First-principles data

Crystal	Space group	System	Method	Result
Y3Co	Pnma	(100) surface, 6.9 Å film	HSE06	density of electronic states g(E) within roughly 0.2 eV on either side of the Fermi level 0.599 states/eV per atom
InCuRhZr	-	slab model of the (110) surface, about 9 Å thick	HSE12+SOC	density of electronic states g(E) within roughly 0.2 eV on either side of the Fermi level 0.410 states/eV per atom
ZrPdSb2	#129	(1 0 0) face, 8.5 Å film	PBEsol	density of electronic states g(E) within roughly 0.2 eV on either side of the Fermi level 0.690 states/eV per atom
WC-type HfS	#187	-	TASK	density of electronic states g(E) within roughly 0.2 eV on either side of the Fermi level 0.054 states/eV per atom
Ni2PtCo2	-	slab model of the (10-11) surface, about 9 Å thick (on the ordered crystal's own axes), with Mn for the outermost Co	r2SCAN	density of electronic states g(E) within roughly 0.2 eV on either side of the Fermi level 0.862 states/eV per atom; spin polarization ratio near the Fermi energy -61.13 %; largest atomic spin magnetic moment 4.022 μ_B
YZr2Zn	P4mm	(110) surface, 4.6 Å film	PBEsol	density of electronic states g(E) within roughly 0.2 eV on either side of the Fermi level 1.170 states/eV per atom
D019 SnTi3	-	-	HSEsol	density of electronic states g(E) within roughly 0.2 eV on either side of the Fermi level 0.796 states/eV per atom
Ga4Mn2Y	#139	-	r2SCAN+rVV10	density of electronic states g(E) within roughly 0.2 eV on either side of the Fermi level 0.494 states/eV per atom; spin polarization ratio near the Fermi energy -19.74 %; largest atomic spin magnetic moment 3.506 μ_B